When N in an interstitial position in zinc-blende indium(III) phosphide (F$\bar{4}$3m, no. 216) (charge 0, 1 unpaired e⁻, defect conc. 1E20/cm³) is calculated with r²SCAN + T-matrix and Boltzmann transport (remark: this method missed its lab check; leaves out scattering by the defect's spin or reorientation; rough, as an atom is too loosely held to be harmonic), the reduction in lattice thermal conductivity at 300 K is 62 % and the extra thermal resistivity at T = 300 K is 26 m K/kW.

We ran HSE06 (partly with r²SCAN force constants) + T-matrix and Boltzmann transport on a Pt atom occupying a Zn lattice site in zincite (zinc(II) oxide) (charge -1, 1 unpaired electron, off-site Pt, no free-carrier scattering, 1×10²⁰ cm⁻³, direction-averaged) (remark: the same calculation in r2SCAN missed its lab check on dopants that give free carriers; the defect's scattering is probably a little low; leaves out scattering by the defect's spin or reorientation) and found that its reduction in lattice thermal conductivity at 300 K is 57 % and its extra thermal resistivity at T = 300 K is 24 m K/kW.

We ran HSE06 (partly with r²SCAN force constants) + T-matrix and Boltzmann transport on a Na atom occupying an In lattice site in c-indium sesquioxide (1 × 10²⁰ cm⁻³ defects in the -2 charge state on C2 indium sites, excluding phonon scattering by free carriers) (remark: the same calculation in r2SCAN missed its lab check on dopants that give free carriers; the defect's scattering is probably a little low; the change in the bonds probably reaches beyond the atoms calculated) and found that its reduction in lattice thermal conductivity at 300 K is 8.1 % and its extra thermal resistivity at T = 300 K is 6.9 m K/kW.

When Au in an interstitial position in β-silicon nitride (q = +1, defect density 1×10²⁰ cm⁻³, without phonon-carrier scattering, orientational average) is calculated with r²SCAN + T-matrix and Boltzmann transport (remark: this method missed its lab check on dopants that give free carriers; the defect's scattering is probably a little low; this method makes the pure crystal's conductivity far too high; a defect's relative effect may be much too large), the reduction in lattice thermal conductivity at 300 K is 43 %.

We ran PBEsol (partly with r²SCAN force constants) + T-matrix and Boltzmann transport on an Ag atom occupying a Ga lattice site in indium gallium zinc oxide (R3m, no. 160) (ordered structure, neutral defects, concentration 1 × 10²⁰ cm⁻³, directionally averaged) (remark: the same calculation in r2SCAN missed its lab check; the real, disordered material conducts heat much less well; probably a little high, from the phonon mesh) and found that its reduction in lattice thermal conductivity at 300 K is 19 % and its extra thermal resistivity at T = 300 K is 10 m K/kW.

We ran r²SCAN + T-matrix and Boltzmann transport on a W atom occupying a Si lattice site in zinc-blende GeSi (ordered structure, charge state -1, 1 unpaired electron, free-carrier scattering neglected, defect concentration 1 × 10²⁰ cm⁻³) (remark: this method missed its lab check on dopants that give free carriers; leaves out scattering by the defect's spin or reorientation; the real, disordered material conducts heat much less well; the force constants are rough; sensitive to a small gap between the defect's levels) and found that its reduction in lattice thermal conductivity at 300 K is 74 % and its extra thermal resistivity at T = 300 K is 22 m K/kW.